Calculated properties

## CaGa2SiO6 (P-1)
r2SCAN results
me*: 0.41 mₑ

## KBeSb (P4/nmm)
r2SCAN results
me*: 0.33 mₑ

## MgTeO4 (P2/c)
r2SCAN results
me*: 0.41 mₑ

## Na2Ca3AuSb3 (Amm2)
r2SCAN results
me*: 0.31 mₑ

## Li8PbO6 (R-3)
r2SCAN results
me*: 0.76 mₑ

## NbSe2Br2 (C2/m)
r2SCAN results
me*: 0.73 mₑ

## In2O2(CO3) (Cmcm)
r2SCAN results
me*: 0.33 mₑ

## LaTeCl (Pnma)
r2SCAN results
me*: 0.51 mₑ